{"compound": "amorphous In-Ga-O with In:Ga = 2:1", "system": "Ga atom (bonded to 4 O; 2.84 Å from the defect) at an O vacancy holding two H (charge +2; as one H on metal and a hydroxyl; the missing O was bonded to 1 In and 2 Ga; nearest metals Ga at 1.8 Å, Ga at 2.0 Å, In at 2.6 Å, In at 3.3 Å and In at 3.3 Å)", "method": "r²SCAN", "remark": "not checked against measurements; a learned potential made the glass; includes a lasting rearrangement of the glass; without the cell's charged background, about 0.2 eV higher per unit of positive charge; with the core hole its sign may differ", "initial-state Ga 1s binding-energy shift (relative to its element's mean in the defect-free film) [eV]": 0.46, "initial-state Ga 1s binding-energy shift (relative to the same atom without the defect) [eV]": 0.01}
{"compound": "amorphous Ga-Zn oxide (Ga:Zn = 2:1)", "system": "Ga atom (bonded to 5 O; 3.56 Å from the defect) at an O vacancy (charge +2; the missing O was bonded to 2 Ga and 2 Zn; nearest metals Ga at 2.1 Å, Zn at 2.2 Å, Ga at 2.4 Å, Ga at 3.5 Å and Zn at 3.5 Å)", "method": "r²SCAN", "remark": "not checked against measurements; a learned potential made the glass; includes a lasting rearrangement of the glass; without the cell's charged background, about 0.2 eV higher per unit of positive charge; with the core hole its sign may differ", "initial-state Ga 1s binding-energy shift (relative to its element's mean in the defect-free film) [eV]": 0.00, "initial-state Ga 1s binding-energy shift (relative to the same atom without the defect) [eV]": 0.45}